Computed values

- KBiHgBr6 [P312]: r²SCAN+rVV10 modulus of the bismuth nuclear quadrupole coupling e²Qq/h 3.95 MHz, position of the highest-frequency peak in the bismuth NQR spectrum 0.659 MHz, bromine electric field gradient (Vzz) -21.6 ×10²¹ V/m², Br-site field-gradient asymmetry parameter 0.47, modulus of the bromine nuclear quadrupole coupling e²Qq/h 161 MHz, position of the highest-frequency peak in the bromine NQR spectrum 83.5 MHz
- LaYMgGa [F-43m]: DFT-r2SCAN per-atom electron population of the occupied La(5d) states 2.7, normalized first moment of the occupied La 5d projected density of states about EF -1.59 eV, per-atom electron population of the occupied La(4f) states 0.1, normalized first moment of the occupied La 4f projected density of states about EF -0.87 eV, per-atom electron population of the occupied Y(4d) states 2.0, normalized first moment of the occupied Y 4d projected density of states about EF -1.37 eV